When Mn3W(PO4)6 (R3) is calculated with r2SCAN+U, the effective density of valence states at 300 K is 1.8e+21 per cm³, the distance to the next valence band of its spin is 0.00 eV and the distance to the valence top of the other spin is 0.02 eV.